{"formula": "FeB-type MnB", "sg": "Pnma", "case": "(210) face, outermost layer B, subsurface Mn", "xc": "r2SCAN meta-GGA", "μ_loc (topmost Mn atoms) [μ_B]": 2.97}
{"formula": "La3AlVS7", "sg": "P63", "case": "(11-20) surface, ending in La over LaS2", "xc": "r2SCAN meta-GGA", "μ_loc (topmost V atoms) [μ_B]": 2.20}
{"formula": "Cl6 Cs3 Ti1", "sg": "C2/c", "case": "(111) face, outermost layer Cs, subsurface Cs and Cl", "xc": "r2SCAN+U+rVV10", "μ_loc (topmost Ti atoms) [μ_B]": 0.83}
{"formula": "Fe2 O1 S2 Sr1", "sg": "Pmmn", "case": "(031) face, outermost layer half a layer of O, subsurface 2 S", "xc": "r2SCAN meta-GGA", "μ_loc (topmost Fe atoms) [μ_B]": 2.99}
{"formula": "CuSiF6·4H2O", "sg": "P21/c", "case": "(010) face, outermost layer H, subsurface H and O", "xc": "r2SCAN+rVV10", "μ_loc (topmost Cu atoms) [μ_B]": 0.75}
{"formula": "Pu1 S1", "sg": "R-3m", "case": "(10-11) face, outermost layer half a layer of S, subsurface Pu", "xc": "r2SCAN meta-GGA", "μ_loc (topmost Pu atoms) [μ_B]": 4.90}
{"formula": "EuMoO4F", "sg": "P21/c", "case": "(100) surface, ending in O over half a plane of O, Mo, O and O", "xc": "r2SCAN meta-GGA", "μ_loc (topmost Eu atoms) [μ_B]": 5.93}
{"formula": "A-site-ordered spinel CuInCr4S8", "case": "(110) face, outermost layer S, subsurface CrS and CuInCr2S4", "xc": "r2SCAN meta-GGA", "μ_loc (topmost Cr atoms) [μ_B]": 2.60}
{"formula": "Co1 Nb2 Si2", "sg": "Immm", "case": "(112) face, outermost layer Si, subsurface Nb", "xc": "r2SCAN meta-GGA", "μ_loc (topmost Co atoms) [μ_B]": 1.31}
{"formula": "B1 Fe1", "sg": "Cmcm", "case": "(001) face, outermost layer B1 Fe1, subsurface B1 Fe1", "xc": "r2SCAN meta-GGA", "μ_loc (topmost Fe atoms) [μ_B]": 2.07}
{"formula": "D022 VPt3", "sg": "I4/mmm", "case": "(112) face, outermost layer VPt3, subsurface VPt3", "xc": "r2SCAN meta-GGA", "μ_loc (topmost V atoms) [μ_B]": 1.76}
{"formula": "Cs2Cr(SO4)2·6H2O", "sg": "P21/c", "case": "(10-2) face, outermost layer H, subsurface O, half a layer of H, half a layer of H, H and O", "xc": "r2SCAN+U", "μ_loc (topmost Cr atoms) [μ_B]": 3.11}
{"formula": "O2 V1", "sg": "Pbca", "case": "(001) face, outermost layer O, subsurface O and V", "xc": "r2SCAN meta-GGA", "μ_loc (topmost V atoms) [μ_B]": 0.13}
{"formula": "Al1 Co2 U2", "sg": "P4/mbm", "case": "(201) face, outermost layer Co, subsurface U", "xc": "r2SCAN meta-GGA", "μ_loc (topmost Co atoms) [μ_B]": 0.57, "μ_loc (topmost U atoms) [μ_B]": 2.17}
{"formula": "Mn1 N1", "sg": "Pmmn", "case": "(001) face, outermost layer Mn, subsurface N", "xc": "r2SCAN meta-GGA", "μ_loc (topmost Mn atoms) [μ_B]": 3.30}
{"formula": "Mn1 Ru1 V2", "sg": "P4/mmm", "case": "(102) face, outermost layer Mn1 Ru1 V2, subsurface Mn1 Ru1 V2", "xc": "r2SCAN meta-GGA", "μ_loc (topmost V atoms) [μ_B]": 1.92, "μ_loc (topmost Mn atoms) [μ_B]": 3.48, "μ_loc (topmost Ru atoms) [μ_B]": 0.73}
{"formula": "Br9 K3 Mo2", "sg": "P63/m", "case": "(10-11) face, outermost layer Br, subsurface K", "xc": "r2SCAN+U+rVV10", "μ_loc (topmost Mo atoms) [μ_B]": 2.22}
{"formula": "Al1 Ba3 O1", "sg": "Pm-3m", "case": "(100) face, outermost layer half a layer of Ba2O, subsurface BaAl", "xc": "r2SCAN+rVV10", "μ_loc (topmost Al atoms) [μ_B]": 0.35}
{"formula": "Gd2GeO5", "sg": "Pnma", "case": "(001) surface, ending in O over Gd", "xc": "r2SCAN meta-GGA", "μ_loc (topmost Gd atoms) [μ_B]": 6.80}
{"formula": "CePdGa6", "sg": "P4/mmm", "case": "(102) surface, ending in Ga over Ga and Ga", "xc": "r2SCAN meta-GGA", "μ_loc (topmost Ce atoms) [μ_B]": 0.97}
{"formula": "As4 V5", "sg": "I4/m", "case": "(100) face, outermost layer As, subsurface V", "xc": "r2SCAN meta-GGA", "μ_loc (topmost V atoms) [μ_B]": 1.33}
{"formula": "fcc NpH2", "case": "(100) face, outermost layer half a layer of H, subsurface Np", "xc": "r2SCAN meta-GGA", "μ_loc (topmost Np atoms) [μ_B]": 3.47}
{"formula": "Sn1 V3", "sg": "Pm-3n", "case": "(100) face, outermost layer half a layer of V, subsurface V2Sn", "xc": "r2SCAN meta-GGA", "μ_loc (topmost V atoms) [μ_B]": 2.14}
{"formula": "Ba1 Cu1 O4", "sg": "P-1", "case": "(011) face, outermost layer BaO, subsurface O", "xc": "r2SCAN meta-GGA", "μ_loc (topmost O atoms) [μ_B]": 0.31}
{"formula": "In2 Sc1 Zr1", "sg": "P4/mmm", "case": "(100) face, outermost layer half a layer of In, subsurface ScZr", "xc": "r2SCAN meta-GGA", "μ_loc (topmost Sc atoms) [μ_B]": 0.31}
{"formula": "hcp Dy", "case": "(0001) face, outermost layer Dy, subsurface Dy", "xc": "r2SCAN meta-GGA", "remark": "4f moments left out", "μ_loc (topmost Dy atoms) [μ_B]": 0.18}
{"formula": "Fe2 O5 Rb4", "sg": "C2/c", "case": "(11-1) face, outermost layer RbO, subsurface Rb", "xc": "r2SCAN+U", "μ_loc (topmost Fe atoms) [μ_B]": 3.60}
{"formula": "Mn1 Pd1 Si1", "sg": "P-62m", "case": "(20-21) face, outermost layer half a layer of Pd, subsurface MnSi, pattern: 1 of 2 that end so", "xc": "r2SCAN meta-GGA", "μ_loc (topmost Mn atoms) [μ_B]": 3.96}
{"formula": "CuMnFeS4", "sg": "P4122", "case": "(110) surface, ending in half a plane of Cu over Mn2Fe2S8", "xc": "r2SCAN meta-GGA", "μ_loc (topmost Mn atoms) [μ_B]": 3.55, "μ_loc (topmost Fe atoms) [μ_B]": 3.09}
{"formula": "Al2 Au1 Ti3", "sg": "Cmmm", "case": "(010) face, outermost layer Ti, subsurface Al", "xc": "r2SCAN meta-GGA", "μ_loc (topmost Ti atoms) [μ_B]": 1.08}
{"formula": "ZnCr2O4", "sg": "Fd-3m", "case": "(110) surface, ending in half a plane of O over half a plane of Cr, half a plane of O and ZnCrO2", "xc": "r2SCAN+U", "μ_loc (topmost Cr atoms) [μ_B]": 2.14}
{"formula": "Fe3 Se4", "sg": "C2/m", "case": "(20-1) face, outermost layer Se, subsurface Se and Fe", "xc": "r2SCAN meta-GGA", "μ_loc (topmost Fe atoms) [μ_B]": 3.10}